Simulation summary

formula  symmetry  case  method  remark  result
Ba2Al  P-62m  (10-10) surface, 7.6 Å film  DFT-LDA  -  density of states within about 0.2 eV of the Fermi level 1.188 states/eV per atom
MgPd₇Sb₂As₂  C2/m  (001) surface plane, 15.0 Å thin film  DFT (r2SCAN)  -  density of states within about 0.2 eV of the Fermi level 0.467 states/eV per atom
Hf5NbFe4  P4/mmm  (110) surface, 4.4 Å film  DFT (r2SCAN)  doubtful  density of states within about 0.2 eV of the Fermi level 1.041 states/eV per atom
ScAu3  Pmmn  (001) surface, 5.0 Å film  DFT-LDA  doubtful  density of states within about 0.2 eV of the Fermi level 0.522 states/eV per atom
LaFeCN  P4/nmm  (100) surface, 5.4 Å film  BLYP  -  density of states within about 0.2 eV of the Fermi level 0.706 states/eV per atom; spin polarisation near the Fermi level -12.37 %; largest spin moment on one atom 2.078 μB
PtHg  -  (110) film, about 8 Å thick, with Mn for the outermost Hg  DFT (PBEsol)  -  density of states within about 0.2 eV of the Fermi level 0.445 states/eV per atom; spin polarisation near the Fermi level -36.97 %; largest spin moment on one atom 4.255 μB
YNi₂Al₂  I4/mmm  (100) surface plane, 5.9 Å thin film  DFT (r2SCAN)  -  density of states within about 0.2 eV of the Fermi level 0.612 states/eV per atom
IrInO₄  P2/c  (001) surface plane, 7.9 Å thin film  DFT (r2SCAN)  -  density of states within about 0.2 eV of the Fermi level 0.600 states/eV per atom
ordered Ta₀.₇₅Nb₀.₂₅P  Imm2  -  DFT-LDA  -  density of states within about 0.2 eV of the Fermi level 0.183 states/eV per atom
MgPdAuZn  -  slab cut parallel to the (110) plane, thickness t ≈ 13 Å  hybrid DFT (HSE06)  -  density of states within about 0.2 eV of the Fermi level 0.335 states/eV per atom
LaY₅Al₄  P4/mmm  (101) surface plane, 10.5 Å thin film  MGGAC  doubtful  density of states within about 0.2 eV of the Fermi level 0.701 states/eV per atom
tellurium  Pm3̄m  (001) surface plane, 9.5 Å thin film  WC  doubtful  density of states within about 0.2 eV of the Fermi level 0.717 states/eV per atom
molybdenum diarsenide  Cmc2₁  (100) surface plane, 9.7 Å thin film  hybrid DFT (HSE06)  -  density of states within about 0.2 eV of the Fermi level 0.344 states/eV per atom
HfRhNiZn  I4̄m2  -  DFT (r2SCAN)  -  density of states within about 0.2 eV of the Fermi level 0.320 states/eV per atom; mean Fermi velocity 6.140 10⁵ m/s
Fe₂Co₃  R3̄m  (0001) surface plane, 8.1 Å thin film  hybrid DFT (HSE06)  -  density of states within about 0.2 eV of the Fermi level 0.173 states/eV per atom; spin polarisation near the Fermi level 11.50 %; largest spin moment on one atom 3.247 μB
BaIn  Cmcm  (010) surface plane, 18.7 Å thin film  DFT (r2SCAN)  doubtful  density of states within about 0.2 eV of the Fermi level 0.337 states/eV per atom